Computed values

| Crystal | Symmetry | Theory | Result |
|---|---|---|---|
| Sc2AlC MAX phase | - | LDA | density of states within about 0.2 eV of the Fermi level 0.683 states/eV per atom |
| Si1 Zn1 | P2_1/m, monoclinic | r2SCAN | density of states within about 0.2 eV of the Fermi level 0.193 states/eV per atom; Drude plasma energy (mean over directions) 4.550 eV; resistivity times mean free path, ρλ (mean over directions) 21.89 10⁻¹⁶ Ω m² |